compound  symmetry  system  functional  remark  result
MnNi6Sb  P-6m2, #187  Ag_Ni (site 2 of 2), 1 of 18 replaced  DFT (PBEsol)  not the ground state  density of states within about 0.4 eV of the Fermi level 1.018 states/eV per atom; spin polarisation near the Fermi level 4.38 %; net spin moment of the cell 13.82 μB; largest spin moment on one atom 3.458 μB
Ti2Pt3  Cmcm, #63  -  vdW-DF3-opt2  -  density of states within about 0.2 eV of the Fermi level 0.647 states/eV per atom
Zn5S4Te  I-4, #82  neutral H_i, 30 atoms per supercell  DFT (PBEsol)  -  net spin moment of the cell 1 μB; largest spin moment on one atom 0.314 μB
InBr2  Pnna, #52  -  HSE06 hybrid DFT  -  calculated band gap 3.49 eV